Simulation summary

Compound & Space group & System & Theory & Calculated bandgap [eV] & experimental value \\
\hline
IrGe & P63/mmc, #194 & - & HSEsol & 0.00 & IrGe (B13, MnP type, Pnma): band gap 0 eV (a metal, no gap) \\
C14H8O2 & P21/c & at 1 GPa & HSE06+D3 & 3.13 & - \\
Ni2MnTa & I4/mmm, #139 & - & PBEsol+DMFT & 0.00 & - \\
Fe2MoCrAs4 & Pm, #6 & - & LDA & 0.00 & - \\